DFT results

DFT-HSE06 predicts that the P_{O} defect in β-gallium sesquioxide [C2/m, no. 12] (on O bonded to 3 Ga at 1.87 Å on average, magnetization 1 μB per cell at charge +2 and 0 μB per cell at charge +1, not the lowest-energy form at charge +2) (remark: one charge is never the lowest (negative U); the host also self-traps holes; from an extrapolated curve; such barriers missed their lab check, and real ones can be far lower) has a classical hole capture barrier at charge +1 from the configuration coordinate diagram of 0.00 eV.